First-principles data

K2AgZnF6 in P4/mmm was studied in r²SCAN, where its ΔHf equals -2.42 eV atom⁻¹.
Within r²SCAN, Ge₂Pt₃SiTi₃ in P3m1, #156 is found to have a ΔHf of -1.00 eV atom⁻¹.
In experiments on C2MnN2 (Pn-3m), the formation enthalpy is 60.7 kJ/mol, or 0.126 eV/atom (single crystal, 298 K). Within r²SCAN, C₂MnN₂ in P4₂nm, #102 is found to have a ΔHf of 0.12 eV atom⁻¹.
Cl₄Li₂Mn in R3m, #160 was studied in r2SCAN+U+rVV10, where its ΔHf equals -1.86 eV atom⁻¹.
Within r²SCAN, KCuZrS3 in Cmcm is found to have a ΔHf of -1.50 eV atom⁻¹.
LiYTe2 in R-3m was studied in r²SCAN, where its ΔHf equals -1.54 eV atom⁻¹.
When H3O2P (P21212) is measured, the formation enthalpy is -144.5 kcal/mol (relative to white phosphorus). H₃O₂P in Cmc2₁, #36 was studied in r2SCAN+D4, where its ΔHf equals -1.00 eV atom⁻¹.
K₂Te₂Zn in Ibam, #72 was studied in r²SCAN, where its ΔHf equals -1.05 eV atom⁻¹.